{"formula": "tetragonal Sc₂BC₂", "sg": "I4/mmm, #139", "xc": "DFT-PBE", "ΔHf [eV per atom]": -0.65}